First-principles data

With rev-vdW-DF2, we obtain for the splitting of cyclo[C(CH₂CH₃)CH₂CH₂CH₂CH₂] into cyclo[C(CH₂CH₃)CH₂CH₂CH₂CH] and atomic hydrogen on silicon-terminated IrSi(011) (all species adsorbed, axes b < a < c) (remark: not checked against measurements) a reaction energy (each species adsorbed separately) of 0.32 eV.

Calculations on the reaction Mo(N(CH3)2)3* → Mo(N(CH3)2)2* + N(CH3)2* on Mo(321) with rev-vdW-DF2 (remark: this method puts whole depositions too far uphill) yield a reaction energy (each species adsorbed separately) of -1.23 eV.

With RPBE//rev-vdW-DF2, we obtain for CH₃CH(CH₃)OH(a) → CH₃C(CH₃)OH(a) + H(a) on the Rh(111) facet (remark: not checked against measurements) a reaction energy (each species adsorbed separately) of 0.32 eV.

Calculations on the reaction Ru(chd)(CO)3 → Ru(chd)(CO)2* + CO* (Ru(chd)(CO)3 = tricarbonyl(1,3-cyclohexadiene)ruthenium) at a full inhibitor layer of butanal (bound by butanal → C4H7O* + ½ H2; 3.8 per nm²), less one molecule per cell, on clean Ru(0001) surface (simulation cell cross-section 1.57 nm²) with rev-vdW-DF2//r2SCAN+rVV10 (remark: not checked against measurements; the inhibitors move aside, over an unknown barrier) yield a reaction energy (from the separated reactants to the adsorbed products) of -2.76 eV.

Calculations on the reaction Ta-N + HF → Ta-F + H-N of one molecule with one Ta-N bond in amorphous Ta₃N₅ network (single 2.11 Å bond picked for low TS energy, attacked Ta 7-fold coordinated by N, leaving N 3-fold coordinated by Ta with its other bonds at 91° and 138° to this one) with r2SCAN+rVV10 (remark: this method missed its lab check on reaction energies; a learned potential made the glass; other bonds change too; the search is unsure in glasses with a metal; the molecule splits at another bond first; the attacked bond doesn't fully break) yield a reaction energy (from the free gas and the empty glass, negative if favourable) of -0.93 eV.

Calculations on the reaction HfCl4 → HfCl3* + Cl* on clean Cu(110) surface (simulation cell cross-section 1.08 nm²) with r2SCAN+rVV10 (remark: not checked against measurements) yield a reaction energy (from the separated reactants to the adsorbed products, with the surface annealed) of -2.03 eV.

With RPBE//rev-vdW-DF2, we obtain for the reaction C2H5* → CH3CH* + H* on Al-terminated γ-TiAl(110) (remark: not checked against measurements) a reaction energy (each species adsorbed separately) of -0.04 eV.

Calculations on the reaction Ru(tmm)(CO)3 → Ru(tmm)(CO)2* + CO (Ru(tmm)(CO)3 = tricarbonyl(trimethylenemethane)ruthenium) on amorphous SiO₂ film surface with an areal OH density of 4.1/nm² (simulation cell cross-section 1.45 nm²) with rev-vdW-DF2//r2SCAN+rVV10 (remark: not checked against measurements; one patch of a glass that a learned potential made; the slab has a lower form) yield a reaction energy (from the separated reactants to the adsorbed products) of 0.93 eV, a reaction energy (from the separated reactants to the separated products) of 0.98 eV and a desorption energy of the gaseous product of 0.05 eV.

With rev-vdW-DF2//r2SCAN+rVV10, we obtain for the reaction WF5* + H2 → WHF4* + HF on amorphous Si₃N₄ surface with 4.3 NH₂ and 4.3 NH groups per nm² after WF₆ reacts with N-H* to form N-WF₅* and release HF (simulation cell cross-section 1.16 nm²) (remark: not checked against measurements; its edge-sharing tetrahedra may be unusually reactive; one patch of a glass that a learned potential made; the precursor's own reaction is doubtful; the slab has a lower form) a reaction energy (from the separated reactants to the separated products) of 1.53 eV and a reaction energy (from the separated reactants to the separated products, with the surface annealed) of 1.36 eV.

Calculations on the reaction Ir(MeCp)(cod)* + O* → Ir(MeCp)* + cyclo[CH(O)CH2CH2CHCHCH2CH2CH]* on Ir(111) (cod: 1,5-cyclooctadiene) with optB88-vdW//rev-vdW-DF2 (remark: this method puts whole depositions too far uphill) yield a reaction energy (each species adsorbed separately) of -1.79 eV.

Calculations on the reaction Al(hfac)I2* → AlI2* + hfac* on Al-terminated θ-CuAl2(001) (hfac: hexafluoroacetylacetonate) with rev-vdW-DF2 (remark: this method puts whole depositions too far uphill; an adsorbate has partly split; the surface itself rearranges) yield a reaction energy (each species adsorbed separately) of -0.16 eV.

Calculations on the CH₃F* → CH₃* + F* step on the Ni-terminated δ-Ni₂Si(100) slab (axes b < a < c) with RPBE//rev-vdW-DF2 (remark: not checked against measurements) yield a reaction energy (each species adsorbed separately) of -1.05 eV.

With rev-vdW-DF2, we obtain for the SiH₂CH₃* fragmentation step giving CH₃* + SiH₂* on a CoSi(100) slab with an Co/Si mixed termination (remark: not checked against measurements) a reaction energy (each species adsorbed separately) of 0.24 eV.

With ωB97M-V//r2SCAN+rVV10, we obtain for the reaction Hf(NMe2)4 → HfC8H24N4(H)* (in which the surface's O-H bond parts, with what it took from the surface in brackets; Hf(NMe2)4 = tetrakis(dimethylamido)hafnium) at a full inhibitor layer of pivalic acid (bound by tBuCOOH + OH* → C5H9O2* + H2O; 3.3 per nm²) on amorphous HfO2 with 6.7 OH per nm² (1.19 nm² cell) (remark: not checked against measurements; a product has no bond to the surface, and might desorb; one patch of a glass that a learned potential made) a reaction energy (from the separated reactants to the adsorbed products) of 0.33 eV.

With optB88-vdW//r2SCAN+rVV10, we obtain for the reaction [S]* + HfCp(NMe2)3 → NMe2* + [S]Hf(C5H5)(NMe2)2* (HfCp(NMe2)3 = (cyclopentadienyl)tris(dimethylamido)hafnium) at a full inhibitor layer of benzenethiol (bound by PhSH → C6H5* + S* + ½ H2; 2.0 per nm²) on clean W(110) surface (simulation cell cross-section 1.48 nm²) (remark: not checked against measurements) a reaction energy (from the separated reactants to the adsorbed products) of -0.33 eV and a reaction energy (from the separated reactants to the separated products) of 3.12 eV.

With r2SCAN+rVV10, we obtain for the reaction [C4H9O3P]H* + MoCl5 → [C4H9O3P]MoCl4* + HCl at a full inhibitor layer of butylphosphonic acid (bound by BuPO3H2 + OH* → PC4H10O3* + H2O; 1.4 per nm²), less one molecule per cell, on amorphous WO₃, OH coverage 4.1 nm⁻² (native WOx model) (simulation cell cross-section 1.46 nm²) (remark: not checked against measurements; one patch of a glass that a learned potential made) a reaction energy (from the separated reactants to the separated products) of -0.19 eV.

With RPBE//rev-vdW-DF2, we obtain for the reaction MoI4* + Si* → MoI3* + SiI* on Si-terminated hexagonal MoSi2(10-11) (remark: this method puts whole depositions too far uphill; the surface itself rearranges) a reaction energy (each species adsorbed separately) of -0.46 eV.

With optB88-vdW//rev-vdW-DF2, we obtain for the reaction Ti(N(CH3)2)2(NH3)Cl* → Ti(N(CH3)2)2(NH2)Cl* + H* on N/Ti-terminated TiN(100) (remark: this method puts whole depositions too far uphill) a reaction energy (each species adsorbed separately) of -0.74 eV.

Calculations on the bond-breaking step that turns adsorbed CH₂NH₂ into adsorbed CH₂NH plus hydrogen adatom on Co/Si-terminated CoSi₂(110) with RPBE//rev-vdW-DF2 (remark: not checked against measurements) yield a reaction energy (each species adsorbed separately) of -0.03 eV.

Calculations on the reaction Al(CH3)Cl* → AlCl* + CH3* on Al-terminated Al3Ta(110) with rev-vdW-DF2 (remark: this method puts whole depositions too far uphill) yield a reaction energy (each species adsorbed separately) of 0.69 eV.

With RPBE//rev-vdW-DF2, we obtain for the ALD surface step Hf(HN(CH₃)₂)(NH₂)* → Hf(NH₂)* + HN(CH₃)₂* on the Hf/N-terminated HfN(100) slab (remark: this method puts whole depositions too far uphill; the program warned about an electronic state) a reaction energy (each species adsorbed separately) of 0.41 eV.

With RPBE//rev-vdW-DF2, we obtain for Ta(CO)(a) → Ta(a) + CO(a) on the TaSi₂(101̄2) surface terminated by Si (remark: this method puts whole depositions too far uphill; the surface itself rearranges) a reaction energy (each species adsorbed separately) of 0.62 eV.

Calculations on the reaction CO* → C* + O* on Si-terminated C54-TiSi2(111) precovered with 13.2 Si per nm² (1.36 nm² cell) with rev-vdW-DF2 (remark: not checked against measurements; the surface itself rearranges; the search may have missed a lower arrangement of the layer) yield a reaction energy (each species adsorbed separately) of -1.35 eV.

With rev-vdW-DF2, we obtain for the reaction Co(Cp)* → Co* + (Cp)* on Co(0001) (remark: this method puts whole depositions too far uphill) a reaction energy (each species adsorbed separately) of 0.11 eV.

Calculations on the etch step *InF2 + HF(g) → *InF2-F + H (on 1 As) (HF splitting its H-F bond; once the site has reacted with 2 HF) on bare In0.5Ga0.5As(110) (1.46 nm² cell) with ωB97M-V//r2SCAN+rVV10 (remark: not checked against measurements; the alloy is an ordered stand-in) yield a reaction energy (from the separated reactants to the product) of -0.72 eV.

Calculations on the reaction C2H2* → CHC* + H* on Al/Ni-terminated NiAl(110) precovered with 3.2 I per nm² (0.94 nm² cell) with r2SCAN+rVV10//rev-vdW-DF2 (remark: not checked against measurements) yield a reaction energy (each species adsorbed separately) of 0.46 eV.

With HSE06-D3(BJ)//r2SCAN+rVV10, we obtain for the reaction In (adatom) + Al (top layer) → In (top layer) + Al (adatom) (an adatom's exchange into the top layer) on adsorbate-free AlN(101̄0) (periodic surface cell, 1.23 nm²) (remark: not checked against measurements) a reaction energy of 2.28 eV.

With r2SCAN+rVV10//rev-vdW-DF2, we obtain for the reaction Hf(CH3)2(Cp)* → Hf(CH3)(Cp)* + CH3* on Si-terminated HfSi(210) (axes b < c < a) (remark: this method puts whole depositions too far uphill) a reaction energy (each species adsorbed separately) of 0.39 eV.

Calculations on the etch step F2(g) → F (on a further Si) + F (on its neighbour Si), with the surface's Si-Si parted (the first reaction of F2 near the Si-Si dimer bond of (*Si)2(*SiH)SiH; doped with As; As in place of a subsurface Si, two bonds from the site) on Si(100) 2×1 with both atoms of every dimer bearing one H (1.18 nm^2 surface supercell) with HSE06-D3(BJ)//r2SCAN+rVV10 (remark: not checked against measurements) yield a reaction energy (from the separated reactants to the product) of -6.30 eV.

With RPBE//rev-vdW-DF2, we obtain for the reaction Sc(acac)3* + H* → Sc(acac)2* + Hacac* on Al/Sc-terminated Al3Sc(111) (Hacac: acetylacetone (enol), acac: acetylacetonate) (remark: this method puts whole depositions too far uphill) a reaction energy (each species adsorbed separately) of 1.36 eV.

With HSE06-D3(BJ)//r2SCAN+rVV10, we obtain for the reaction Si2H6 → SiH2(SiH3)* + H* (opening one of the surface's Si-Ge bonds) on H-terminated Si₀.₅Ge₀.₅(100)-(2×1) (one H per dimer atom) (simulation cell cross-section 1.22 nm²) (remark: not checked against measurements; one random arrangement of the alloy) a reaction energy (from the separated reactants to the adsorbed products) of -0.55 eV.